Simulation summary

r2SCAN run on Cu3RuO4 in C2/m finished: ρ = 6.51 g cm⁻³, E_hull (compound itself excluded from the hull) = 159 meV/atom, cohesive energy per atom = 4.34 eV atom⁻¹, D(E_F) = 0.42 per eV per atom
r2SCAN+rVV10 run on hexagonal AlY3Sb4 in P63/mmc finished: ρ = 5.21 g cm⁻³, E_hull (compound itself excluded from the hull) = 183 meV/atom, cohesive energy per atom = 4.42 eV atom⁻¹, D(E_F) = 0.07 per eV per atom
r2SCAN+rVV10 run on PbGeAs2 in I-42d finished: ρ = 6.90 g cm⁻³, E_hull (compound itself excluded from the hull) = 140 meV/atom, cohesive energy per atom = 3.26 eV atom⁻¹, D(E_F) = 0.02 per eV per atom
r2SCAN+rVV10 run on CuWF8 in P-1 finished: ρ = 5.05 g cm⁻³, E_hull (compound itself excluded from the hull) = 56 meV/atom, cohesive energy per atom = 4.50 eV atom⁻¹
r2SCAN run on tetragonal ScKr2F7 in P4mm finished: ρ = 3.29 g cm⁻³, E_hull (compound itself excluded from the hull) = 74 meV/atom, cohesive energy per atom = 2.69 eV atom⁻¹
r2SCAN run on tetragonal GaThSi in P-4m2 finished: ρ = 8.55 g cm⁻³, E_hull (compound itself excluded from the hull) = 18 meV/atom, cohesive energy per atom = 5.15 eV atom⁻¹, D(E_F) = 0.66 per eV per atom
r2SCAN+rVV10 run on monoclinic PtSnO6C in P2/m finished: ρ = 6.63 g cm⁻³, E_hull (compound itself excluded from the hull) = 63 meV/atom, cohesive energy per atom = 5.09 eV atom⁻¹
r2SCAN run on rhombohedral BeSiO3 in R-3c finished: ρ = 3.88 g cm⁻³, E_hull (compound itself excluded from the hull) = 268 meV/atom, cohesive energy per atom = 6.14 eV atom⁻¹
r2SCAN run on tetragonal Ta5Ge in I-4 finished: ρ = 15.11 g cm⁻³, E_hull (compound itself excluded from the hull) = 157 meV/atom, cohesive energy per atom = 7.34 eV atom⁻¹, D(E_F) = 0.68 per eV per atom
PBEsol run on tetragonal Co2KN2 in I4/mcm finished: ρ = 3.68 g cm⁻³, E_hull (compound itself excluded from the hull) = 26 meV/atom, D(E_F) = 0.73 per eV per atom
r2SCAN+rVV10 run on trigonal AlV2As3 in P3m1 finished: ρ = 5.24 g cm⁻³, cohesive energy per atom = 4.27 eV atom⁻¹, D(E_F) = 0.432 per eV per atom
r2SCAN run on Li2CaNiO3 in R3m finished: ρ = 3.90 g cm⁻³, E_hull (compound itself excluded from the hull) = 60 meV/atom, cohesive energy per atom = 4.69 eV atom⁻¹
r2SCAN+rVV10 run on KIn3Al4Se8 in P1 finished: ρ = 4.38 g cm⁻³, E_hull (compound itself excluded from the hull) = 35 meV/atom, cohesive energy per atom = 3.77 eV atom⁻¹
r2SCAN run on W2RhZn in P4/nmm, no spin finished: ρ = 15.08 g cm⁻³, cohesive energy per atom = 5.90 eV atom⁻¹, D(E_F) = 0.439 per eV per atom
r2SCAN+rVV10 run on TaNb2Te5 in C2221 finished: ρ = 8.01 g cm⁻³, E_hull (compound itself excluded from the hull) = 29 meV/atom, cohesive energy per atom = 4.78 eV atom⁻¹, D(E_F) = 0.39 per eV per atom
r2SCAN run on Y5N4 in C2/c finished: ρ = 5.56 g cm⁻³, E_hull (compound itself excluded from the hull) = 13 meV/atom, cohesive energy per atom = 6.15 eV atom⁻¹, D(E_F) = 0.21 per eV per atom